Computed values

r2SCAN-D4//ωB97X-D3(BJ) predicts that gaseous Co(EtCp)(HCOO) (remark: a ground state's spin is unsure) has a relative energy of the doublet state with respect to the quartet of -4.1 kJ mol⁻¹.